DFT results

Q: What does DFT-HSE06 give for KAm2F8 in C2/m?
A: The calculated Eg (direct) is 0.22 eV.

Task: estimate the r2SCAN+rVV10 result for C6H6CdCl2N4 in P21/c.
Answer: calculated Eg (direct) 3.47 eV

Task: estimate the DFT-HSE06 result for IrFeYO6 in P-31c.
Answer: calculated Eg (direct) 1.60 eV

Task: estimate the r2SCAN+U result for ULiF5 in I41/a.
Answer: calculated Eg (direct) 1.71 eV and calculated SOC-corrected band gap 1.63 eV

Task: estimate the DFT-HSE06 result for C16H18O4 in P21/c.
Answer: calculated Eg (direct) 4.39 eV and calculated SOC-corrected band gap 4.39 eV

Task: estimate the DFT-HSE06 result for K2Co(CO3)2·4H2O in P21/c.
Answer: calculated Eg (direct) 5.00 eV

Task: estimate the DFT-HSE06 result for CsPH2 in Imm2.
Answer: calculated Eg (direct) 2.89 eV and calculated SOC-corrected band gap 2.75 eV

Task: estimate the r2SCAN+rVV10 result for C10H2F4 in P21/c.
Answer: calculated Eg (direct) 3.25 eV

Task: estimate the DFT-HSE06 result for K4U3O10 in Cmmm.
Answer: calculated Eg (direct) 2.77 eV

Task: estimate the r2SCAN+rVV10 result for ZnHgK2Br6 in R3.
Answer: calculated Eg (direct) 2.52 eV and calculated SOC-corrected band gap 2.40 eV

Q: What does DFT-HSE06 give for Ti3ZrMgS8 in R-3m?
A: The calculated Eg (direct) is 0.40 eV.

Task: estimate the DFT-HSE06 result for Bi2InO4F in C2/m.
Answer: calculated Eg (direct) 3.45 eV, calculated SOC-corrected band gap 3.16 eV and calculated SOC-corrected minimum direct gap 3.22 eV

Task: estimate the DFT-HSE06 result for Mn3NiO8 in R-3m.
Answer: calculated Eg (direct) 2.90 eV

Task: estimate the DFT-HSE06 result for HgK4P2 in R-3m.
Answer: calculated Eg (direct) 1.77 eV, calculated SOC-corrected band gap 1.70 eV and calculated SOC-corrected minimum direct gap 1.75 eV

Task: estimate the DFT-HSE06 result for SrPb2Se3 in Immm.
Answer: calculated Eg (direct) 1.91 eV, calculated SOC-corrected band gap 1.11 eV and calculated SOC-corrected minimum direct gap 1.11 eV

Q: What does DFT-HSE06 give for Na2CrTi2Te6 in P-1?
A: The calculated Eg (direct) is 0.67 eV.